{"formula": "an N dangling bond (backed by two Si) near the interface of Si3N4 on the polar faces of GaN", "case": "2.7 Å into the amorphous Si3N4 from interface 1, the Ga face, (0001), of GaN against Si3N4, total charge 0, reaction: N-H + H′2 → N-H′ + HH′", "xc": "HISS", "remark": "one path at one site in one model; the bonds that change differ from those named; an end point may not be fully relaxed; the path dips below its start; not checked against measurements", "EIS − [E(neutral passivated site) + E(H2, gas)] [eV]": 1.93}